When GaMoSb (I4mm, no. 107) is calculated with LDA, the density of states within about 0.4 eV of the Fermi level is 0.273 states/eV per atom.

When NbScCa₂O₆ (Fm-3m, no. 225) is calculated with N12 (remark: doubtful), the hole mass (harmonic mean over directions) is 1.339 m_e.

When Zn4S3Se (P-4m2) (at 16 GPa) is calculated with r2SCAN (remark: without LO-TO splitting), the highest zone-center phonon is 392 cm-1.

When Al₄Pt₄V₃Ta (P-43m, no. 215) is calculated with PBEsol, the calculated band gap is 0.00 eV.